Calculated properties

With LAK on r²SCAN geometries, we obtain for an O atom (neighbours In at 2.05 Å (which has 5 O), In at 2.11 Å (4 O), In at 2.12 Å (6 O); 3.26 Å from the defect) at an O vacancy (charge +1; the missing O was bonded to 3 In and 1 Ga; nearest metals In at 1.8 Å, Ga at 2.0 Å, In at 2.5 Å, In at 2.6 Å and Zn at 3.2 Å) in a-InGaZnO₄ at a low density of 5.53 g/cm³ (remark: a learned potential made the glass; this form is never the stable one in HSE06) a net s spin on the atom (in its PAW sphere) of 0.004 electrons and a net p spin on the atom (in its PAW sphere) of 0.057 electrons.